DFT results

Within DFT-r2SCAN, NbCuTe<sub>2</sub> (space group #11) is found to have a calculated density of 7.53 g/cm^3, a ΔE vs. competing phases of 24 meV atom⁻¹, a cohesive energy of 4.12 eV/atom and a DOS(E<sub>F</sub>) of 0.34 per eV per atom.
Fe5SiB2 (space group I4/mcm) was studied in DFT-r2SCAN, where its calculated density equals 6.92 g/cm^3, its ΔE vs. competing phases equals -3 meV atom⁻¹, its cohesive energy equals 5.31 eV/atom and its DOS(E<sub>F</sub>) equals 0.52 per eV per atom.